Computed values

We ran r2SCAN on Al3B3BaO10 [P213, cubic] and found that its mass per unit volume is 2.75 g/cm³, its signed distance to the hull of all other phases (positive above) is 67 meV/atom and its E_coh is 6.50 eV atom⁻¹.

When CaSb4TeY4 [I4/mmm, tetragonal] is calculated with PBEsol, the magnetic moment is 0.00 μ_B/atom.

We ran r2SCAN on AgHg7Mg8Te16 [P-4, tetragonal] and found that its magnetic moment is 0.00 μ_B/atom.

We ran r2SCAN+rVV10 on O5SbV(100) surface [P21/c, monoclinic] and found that its VBM depth below vacuum (semi-local functional) is 9.32 eV and its EA (semi-local DFT) is 7.66 eV.